First-principles data

When a substitutional F impurity at the O site next to a substitutional C impurity at the O site in monoclinic hafnium(IV) oxide (P21/c) (q = +2, S = 1/2, 3-fold and 3-fold coordinated O sites with mean Hf–O distances of 2.08 and 2.08 Å, approximate C1 symmetry) is calculated with PBEsol on HSE06 geometries, the net spin on all the C atoms is 0.67 electrons, the net spin on all the F atoms is 0.01 electrons, the net spin on all the Hf atoms is 0.09 electrons and the net spin on all the O atoms is 0.22 electrons.

When (1,3-cyclohexadiene)(p-cymene)ruthenium adsorbed on a full inhibitor layer of acetic acid (bound by AcOH + NH2* → C2H3O2* + NH3; 4.3 per nm²) on amorphous Si3N4 with surface densities of 4.3 NH2 and 4.3 NH per nm² (1.16 nm² periodic slab model) is calculated with transition-state theory on r2SCAN+rVV10 (remark: not checked against measurements; one patch of a glass that a learned potential made; the slab has a lower form; with estimated vibrations), the Arrhenius activation energy of molecular desorption (250 °C) is 0.84 eV, the log10 of the prefactor of molecular desorption in s⁻¹ (250 °C) is 18.9, the log10 of the rate constant of molecular desorption in s⁻¹ (150 °C) is 8.9, the log10 of the rate constant of molecular desorption in s⁻¹ (250 °C) is 10.9 and the log10 of the rate constant of molecular desorption in s⁻¹ (350 °C) is 12.1.

When Ti substituting for Al at the (110) antiphase boundary in cubic RuAl (ruthenium monoaluminide) (Pm-3m) (R = 1/2[1-11], after in-plane sliding away from the ideal structure) is calculated with PBEsol on r2SCAN geometries (remark: not checked against measurements), the segregation energy (on the site nearest the fault plane, negative if bound) is -0.045 eV.

When CH3N(CH3)CHC(CH2)O adsorbed on Ni-terminated δ-Ni2Si(100) (axes b < a < c) is calculated with optB88-vdW//rev-vdW-DF2 (remark: the same calculation in rev-vdW-DF2 missed its lab check), the formation energy (against CH4(g), H2O(g), NH3(g) and H2(g)) is 4.14 eV.

We ran r2SCAN-D4//ωB97X-D3(BJ) on gaseous Ru(CO)2 (name: dicarbonylruthenium) (remark: not checked against measurements) and found that its vertical ionization energy is 7.63 eV, its adiabatic ionization energy is 7.60 eV, its vertical electron affinity is 1.12 eV, its adiabatic electron affinity is 1.50 eV and its anion vertical detachment energy is 2.02 eV.

When trigonal Nb2C (niobium hemicarbide) (P-3m1) (r2SCAN-optimized geometry) is calculated with LAK + Boltzmann transport with a constant relaxation time (remark: the same calculation in r2SCAN missed its lab check on Hall coefficients for a constant mean free path; the lattice has imaginary phonons at 295 K in one or more functionals), the ordinary weak-field Hall coefficient at 295 K (negative if electron-like) (field along a) is -31.6 ×10⁻¹⁰ m³/C, the ordinary weak-field Hall coefficient at 295 K (negative if electron-like) (field along c) is -22.6 ×10⁻¹⁰ m³/C and the ordinary weak-field Hall coefficient at 295 K (negative if electron-like) (averaged over directions) is -28.6 ×10⁻¹⁰ m³/C.

When Ta(HBr)(NH2)Br3* decomposition to Ta(NH2)Br3* and HBr* over the N-terminated (10-11) facet of epsilon-TaN is calculated with harmonic transition-state theory on optB88-vdW//rev-vdW-DF2 (remark: the same calculation in rev-vdW-DF2 missed its lab check on barriers; no saddle was found on the path), the log10 of the forward rate constant in s⁻¹ (200 °C) is 13.0, the log10 of the forward rate constant in s⁻¹ (300 °C) is 13.1, the log10 of the forward rate constant in s⁻¹ (400 °C) is 13.1 and the log10 of the backward rate constant in s⁻¹ (300 °C, per site at unit coverages) is 4.6.

We ran HSE06 (partly with r2SCAN force constants) + T-matrix and Boltzmann transport on F on As's site in cubic BAs (F-43m) (neutral, F relaxed off the site) (remark: the same calculation in r2SCAN missed its lab check; rough, as it's largely extrapolated to long waves; from a small supercell, whose images affect the defect strongly) and found that its lattice thermal conductivity at 300 K (1e21 defects/cm³) is 33.2 W/(m K).

We ran a collision-limit estimate on r2SCAN-D4//PBE0-D3(BJ) on the gas-phase reaction NbF4I → NbF4 + I (remark: not checked against measurements) and found that its log10 of an upper bound on the high-pressure rate constant in s⁻¹ (200 °C) is -8.5, its log10 of an upper bound on the high-pressure rate constant in s⁻¹ (300 °C) is -4.1 and its log10 of an upper bound on the high-pressure rate constant in s⁻¹ (400 °C) is -1.0.

We ran DLPNO-CCSD(T)/CBS//B3LYP-D4 plus ωB97M-V/SMD solvation on the reaction of the F⁻ anion with Si(OH)3–OSiH3 (model compound for SiO2) that cleaves the Si–O linkage in water (associative pathway, 4 additional explicit waters, etchant concentration 1 mol/L) (remark: this method missed its lab check) and found that its Gibbs energy barrier at 25 °C (largest rise from the reactants or any minimum reached first) is 59.7 kJ/mol and its log10 of the Eyring rate per bond in s⁻¹ (25 °C, 1 mol/L of etchant) is 2.3.

We ran r2SCAN-D4/SMD//B3LYP-D4 on the H3PO4-aided reaction of SiF3-NH2 (SiN cluster model) with liquid water to break the Si-N bond (associative pathway, 3 additional explicit waters, etchant concentration 1 mol/L) (remark: this method missed its lab check; ωB97M-V's Si-N barriers are far below those from measured etch rates) and found that its Gibbs energy barrier at 25 °C (largest rise from the reactants or any minimum reached first, even off the path) is 61.9 kJ/mol and its log10 of the Eyring rate per bond in s⁻¹ (25 °C, 1 mol/L of etchant) is 1.9.

When the gas-phase reaction [Ag(OEt)]2 → 2 Ag(OEt) is calculated with a collision-limit estimate on ωB97M-V//PBE0-D3(BJ) (remark: not checked against measurements), the log10 of an upper bound on the high-pressure rate constant in s⁻¹ (200 °C) is -0.8, the log10 of an upper bound on the high-pressure rate constant in s⁻¹ (300 °C) is 2.7 and the log10 of an upper bound on the high-pressure rate constant in s⁻¹ (400 °C) is 5.2.